Within HSE06+D3(BJ), SnTeSe4 in C2/m is found to have a calculated minimum vertical band gap of 0.873 eV and a hole conductivity effective mass (directional harmonic mean) of 0.333 m0. CsRb3P2Br10 in Pmm2 (at 0.5 GPa) was studied in HSE06 hybrid DFT, where its distance from Rb to its farthest first-shell neighbor equals 3.928 angstrom and its dilatation ΔV/V equals -4.565 %. LiNi5 in #189 was studied in r2SCAN meta-GGA, where its lattice parameter along the a axis equals 4.272 angstrom, its unit cell dimension c equals 4.017 angstrom, its ρ equals 7.857 g/cm3, its average nearest-neighbor distance equals 2.445 angstrom and its d_min(Ni–any atom) equals 2.434 angstrom. TaNb2MoS8 in #25 (1 GPa) was studied in rev-vdW-DF2, where its calculated E_g equals 0.00 eV. Within rigid-ion Morse (force field), MgCo2O3 in #12 is found to have a V/N of 9.5 Å³/atom. HSbS2 in #12 was studied in PET-OMat-S+D3(BJ) (machine-learned potential), where its B_0 equals 20 GPa. Within DFT (PBEsol), NiAgCu6 in P2/m is found to have a softest optical mode frequency at q = 0 (negative if unstable) of 62.08 cm⁻¹. Within HSE06 hybrid DFT, Cd3HgZn4Te8 in #160 is found to have a formation energy from the elements of -0.54 eV per atom. beta-HgS in F-43m was studied in PET-OMat-S (machine-learned potential), where its total-energy difference E − E_P3m1 equals -0.12 meV/atom. Within r2SCAN meta-GGA, VCrNi12In2 in #139 is found to have a net magnetization of 0.10 μ_B/atom. Within HSE06 hybrid DFT, MnCoCu2Te4 in #111 is found to have a calculated E_g of 0.00 eV. ordered Si2Se2.5S0.5 in #12 was studied in DFT-LDA, where its density of electronic states g(E) within roughly 0.2 eV on either side of the Fermi level equals 0.259 states/eV per atom.